First-principles data

Cu4ZrY3 (P4/mmm); r2SCAN meta-GGA; formation energy: -0.2 eV/atom
Mg2Cs2Te2Se (C2/m); r2SCAN+rVV10; formation energy: -1.3 eV/atom
Ga9Fe2Ca (P6/mmm); r2SCAN meta-GGA; formation energy: -0.2 eV/atom
Y2Pd4ZnSi3 (P-4m2); r2SCAN meta-GGA; formation energy: -0.9 eV/atom